First-principles data

CH$_{3}$C adlayer on the Rh(100) surface, 1.16 nm² cell by rev-vdW-DF2 => eΦ at an adsorbate coverage of 0.9 per nm² 5.05 eV, mean atoms-in-molecules (Bader) net charge per adsorbate at 0.9 per square nanometre -0.31 e, eΦ at an adsorbate coverage of 3.4 per nm² 4.38 eV, mean atoms-in-molecules (Bader) net charge per adsorbate at 3.4 per square nanometre -0.34 e, eΦ at an adsorbate coverage of 5.2 per nm² 4.11 eV, mean atoms-in-molecules (Bader) net charge per adsorbate at 5.2 per square nanometre -0.36 e
NiSi [Pnma, No. 62], unsupported 1.11-nm-thick nanosheet with (001) faces, made, 16 atomic layers, both faces Si-terminated and cut 0.59 Å above the next Ni layer, with 5.9 Cl atoms/nm² adsorbed in an ordered layer on the top face by RPBE on rescaled r2SCAN geometries (remark: this method missed its lab check on elements' work functions) => mean work function φ (upper and lower surfaces) 4.74 eV